When the nitrogen-chlorine pair (N_O–Cl_O) in baddeleyite (zirconium dioxide) (charge +3, spin 1/2, on the O site with 3 Zr at a mean 2.09 Å and the O site with 3 Zr at a mean 2.09 Å, about C1 symmetry, nucleus: Cl with 4 Zr at 2.45 to 2.97 Å and 3 O at 2.62 to 2.80 Å, part of the defect, 2.99 Å from the atom with the most spin) is calculated with PBEsol on HSE06 geometries, the ³⁵Cl NQCC is 14.7 MHz and the site spin magnetisation (Voronoi-cell integration) is 0.008 electrons.